1. triclinic CsPuSiS4 (space group P-1): r²SCAN+rVV10 nearest neighbours (Si–S) 2.10 Å, nearest neighbours (Pu–S) 2.82 Å, nearest neighbours (Cs–S) 3.44 Å
2. triclinic C5H18B9N (space group P-1): r²SCAN+rVV10 nearest neighbours (C–H) 1.08 Å, nearest neighbours (H–B) 1.19 Å, nearest neighbours (C–N) 1.35 Å